Computed values

At the MACE-MPA-0 (machine-learned potential) level, Pd8Cd5Au3Bi2 (space group Cm) shows a heat of formation of -0.25 eV/atom.
At the AM05 level, HfZr2TiN4 (space group #12) (remark: doubtful: it includes the strain energy of another functional's geometry) shows a heat of formation of -2.03 eV/atom.
According to PBEsol, PbSn5Se6 (space group #12) has a heat of formation of -0.46 eV/atom.
At the HSE06 level, MgZnCd4S2Se4 (space group #8) shows a heat of formation of -0.89 eV/atom.